DFT results

- orthorhombic TaNb₂WSe₈ in Imm2: DFT (LDA) electronic density of states near the Fermi level (within about 0.4 eV) 0.625 states/eV per atom
- Li5PO in P4/mmm: DFT (LDA) computed band gap Eg 0.38 eV
- ZnGeN2 in R3m: hybrid DFT (HSE06) computed minimum direct band gap 0.512 eV [measured: ZnGeN2 (Pna21): band gap 3.3 eV (approximate value)]
- V5Ir in Cmmm, at 2 GPa: DFT (PBEsol) electronic density of states near the Fermi level (within about 0.2 eV) 0.767 states/eV per atom